The reaction P-O + H2 → P-H + H-O of one molecule with one P-O bond in phosphosilicate glass (P/Si molar ratio 0.125, simulated as Si32P4O74) (at one 1.55 Å bond picked for a low transition state, with the attacked P bonded to 4 O, and the leaving O to 1 P and 1 Si at an angle of 147° to the bond, at the transition state) was studied in r2SCAN+rVV10 (remark: the glass is a bond-switching model; the highest of 2 saddles; the H passes by way of another atom; a higher saddle may lie on the way), where its attacked-P Bader charge equals 3.69 e, its Bader charge q(O) of the leaving atom equals -1.58 e, its Bader charge q of the attacking H from the incoming molecule equals -0.47 e and its net atomic charge of the transferred H from Bader analysis equals 0.49 e.